When LaCu2Sn2 (space group P4/nmm) is calculated with r2SCAN, the width of the hyperbolic frequency range is 0.00 eV and the absorptive part ε2 of the interband dielectric function averaged from 800 to 2500 nm is 24. We ran r2SCAN on orthorhombic Ca2AgGa5 (space group Cmcm, orthorhombic) and found that its width of the hyperbolic frequency range is 0.00 eV and its absorptive part ε2 of the interband dielectric function averaged from 800 to 2500 nm is 41. We ran r2SCAN on tetragonal Zn5Al4 (space group I4/mmm, tetragonal) and found that its width of the hyperbolic frequency range is 0.00 eV and its absorptive part ε2 of the interband dielectric function averaged from 800 to 2500 nm is 19. When Sr2Cu2Ga3 (space group C2/m) is calculated with r2SCAN, the width of the hyperbolic frequency range is 0.00 eV and the absorptive part ε2 of the interband dielectric function averaged from 800 to 2500 nm is 33. When tetragonal Ni4Si (space group I4/m, tetragonal) is calculated with r2SCAN, the width of the hyperbolic frequency range is 0.00 eV and the absorptive part ε2 of the interband dielectric function averaged from 800 to 2500 nm is 45. We ran r2SCAN+rVV10 on orthorhombic Y5Sb4S (space group Immm, orthorhombic) and found that its width of the hyperbolic frequency range is 0.00 eV and its absorptive part ε2 of the interband dielectric function averaged from 800 to 2500 nm is 4.5. When ScCuAu2 (space group Pmmn) is calculated with r2SCAN, the width of the hyperbolic frequency range is 0.00 eV and the absorptive part ε2 of the interband dielectric function averaged from 800 to 2500 nm is 31. When tetragonal Sc2RuPdC (space group P4/mmm, tetragonal) is calculated with r2SCAN, the width of the hyperbolic frequency range is 0.00 eV and the absorptive part ε2 of the interband dielectric function averaged from 800 to 2500 nm is 25.